DFT results

When an In atom (neighbours O at 2.06, 2.07, 2.11, 2.16 and 2.33 Å; nearest metal In at 3.02 Å; 4.61 Å from the defect) at an O vacancy holding one H (charge 0; as H on metal; the missing O was bonded to 1 In, 1 Ga and 1 Zn; nearest metals Zn at 1.7 Å, Ga at 1.8 Å, In at 2.3 Å, Zn at 3.4 Å and Zn at 3.5 Å) in amorphous In-Ga-Zn oxide (In:Ga:Zn = 5:1:6) is calculated with HSE06 on r2SCAN geometries (remark: a learned potential made the glass; it may ionize in a larger cell; this form is never the stable one in HSE06), the s-orbital spin population in the atom's PAW sphere is 0.002 electrons, the atomic p spin population (PAW sphere) is 0.000 electrons and the l = 2 spin population in the atom's PAW augmentation sphere is 0.000 electrons.
When a Zn atom (neighbours O at 1.94, 1.98, 2.05, 2.22 and 2.27 Å; nearest metal Ga at 3.12 Å; 3.34 Å from the defect) at an O vacancy with one H 3.6 Å away (charge 0; as H on metal; the missing O was bonded to 2 Ga and 1 Zn; the metals nearest to the vacant site are Ga at 1.6 Å, Ga at 1.8 Å, Zn at 2.1 Å, Ga at 3.2 Å and Ga at 3.3 Å) in Ga-Zn-O in the amorphous phase (Ga:Zn at. ratio 2:1) is calculated with HSE06 on r2SCAN geometries (remark: a learned potential made the glass; this form is never the stable one in HSE06), the s-orbital spin population in the atom's PAW sphere is 0.003 electrons, the atomic p spin population (PAW sphere) is 0.003 electrons and the l = 2 spin population in the atom's PAW augmentation sphere is 0.003 electrons.
We ran HSE06 on r2SCAN geometries on an In atom (neighbours O at 2.07, 2.13, 2.13, 2.14 and 2.20 Å; nearest metal In at 3.21 Å; 2.72 Å from the defect) at an O vacancy with one H 2.6 Å away (charge 0; as H on metal; the missing O was bonded to 4 In; the metals nearest to the vacant site are In at 2.1 Å, In at 2.2 Å, In at 2.6 Å, In at 2.7 Å and Ga at 3.6 Å) in amorphous InGaZnO4 with a low mass density of 5.53 g cm⁻³ (remark: a learned potential made the glass; this form is never the stable one in HSE06) and found that its s-orbital spin population in the atom's PAW sphere is -0.001 electrons, its atomic p spin population (PAW sphere) is -0.001 electrons and its l = 2 spin population in the atom's PAW augmentation sphere is 0.000 electrons.
We ran HSE06 on r2SCAN geometries on an O atom (neighbours Ga at 1.91 Å (which has 4 O), Ga at 1.92 Å (3 O), In at 2.24 Å (6 O); H at 2.28 Å; 1.93 Å from the defect) at an O vacancy with one H 3.7 Å away (charge 0; as H on metal; the missing O was bonded to 3 Ga; the metals nearest to the vacant site are Ga at 1.7 Å, In at 2.2 Å, In at 2.3 Å, In at 3.0 Å and Ga at 3.4 Å) in In-Ga-O in the amorphous phase (In:Ga at. ratio 1:2) (remark: a learned potential made the glass; this form is never the stable one in HSE06) and found that its s-orbital spin population in the atom's PAW sphere is 0.009 electrons and its atomic p spin population (PAW sphere) is 0.057 electrons.